Simulation summary

Crystal, Case, Functional, Remark, E_ads of the molecule (negative = bound) [eV]
amorphous SiO2 surface bearing 4.1 OH groups per nm², "trimethoxy(phenyl)silane adsorbed, 1.45 nm² cell", HSE06-D3(BJ)//r²SCAN+rVV10, not checked against measurements; one patch of a glass that a learned potential made; the slab has a lower form, -1.63